Compound	Symmetry	Method	Result
B₄IrRu₄Y₂	Fmmm	r2SCAN	mean net atomic charge of Y from Bader analysis 1.78 e; mean net atomic charge of Ru from Bader analysis -0.42 e; mean net atomic charge of Ir from Bader analysis -0.93 e; mean net atomic charge of B from Bader analysis -0.24 e
Cs2MgI2Br2	I4/mmm	r2SCAN+rVV10	mean net atomic charge of Cs from Bader analysis 0.85 e; mean net atomic charge of Mg from Bader analysis 1.70 e; mean net atomic charge of I from Bader analysis -0.83 e; mean net atomic charge of Br from Bader analysis -0.86 e
BeFr₂Se₂	C2/m	r2SCAN+rVV10	mean net atomic charge of Fr from Bader analysis 0.79 e; mean net atomic charge of Be from Bader analysis 1.62 e; mean net atomic charge of Se from Bader analysis -1.60 e
CoFe₃Y₂	R3̄m	r2SCAN	mean net atomic charge of Y from Bader analysis 1.42 e; mean net atomic charge of Fe from Bader analysis -0.62 e; mean net atomic charge of Co from Bader analysis -0.97 e